DFT results

Sc2ZnO4 in Pnma, no. 62 by r2SCAN meta-GGA => optical dielectric constant calculated with r2SCAN 4.28
gamma-Y2Si2O7 in P21/c by r2SCAN meta-GGA => optical dielectric constant calculated with r2SCAN 3.09
Mg2BaO3 in P-3m1, no. 164 by r2SCAN meta-GGA => optical dielectric constant calculated with r2SCAN 3.86
half-Heusler ScPtSb in F-43m by r2SCAN meta-GGA => optical dielectric constant calculated with r2SCAN 15.99
orthorhombic zinc germanium nitride by r2SCAN meta-GGA => optical dielectric constant calculated with r2SCAN 5.49
luzonite-type AlGa3As4 by r2SCAN meta-GGA => optical dielectric constant calculated with r2SCAN 10.61
Sc4O4Se3 in Amm2, no. 38 by r2SCAN meta-GGA => optical dielectric constant calculated with r2SCAN 11.49
HgLa2O4 in Pnma, no. 62 by r2SCAN meta-GGA => optical dielectric constant calculated with r2SCAN 4.23